First-principles data

Crystal; Symmetry; Case; Theory; Remark; Result
cubic Ru6Zr2C; Fm-3m; -; AM05; -; computed band gap 0.00 eV
cubic VTe2; Pa-3; -; HSE06; -; largest spin moment on one atom 2.746 μB
tetragonal Nb2CaSrO6; I-42m; -; r2SCAN; -; "density 5.329 g/cm³; mean distance to the nearest neighbour 2.134 Å; lattice constant a 5.618 Å; lattice constant c 8.087 Å; mean distance from the Nb site to its 6 nearest neighbours 2.024 Å"
rhombohedral GaAlSe2Te; R3m; -; HSEsol; -; computed band gap 0.68 eV
Fe5Si7; I4mm; -2% biaxial strain in the (001) plane; SevenNet-l3i5 (machine-learned potential); -; "energy relative to the unstrained cell 7.685 meV/atom; mean in-plane stress, positive in tension -5.139 GPa"
monoclinic C2F6Te; P2_1/m; -; optB88-vdW; doubtful: it includes the strain energy of another functional's geometry; energy of formation -1.22 eV/atom
rhombohedral ZnCd2MgTe4; R3m; R3m ordering, 20% unlike pairs; LDA; doubtful: it includes the strain energy of another functional's geometry; energy relative to the R3m order with 40% unlike pairs 1.465 meV/atom
hexagonal AuTi4AsP2; P-6m2; -; vdW-DF-cx; -; computed band gap 0.00 eV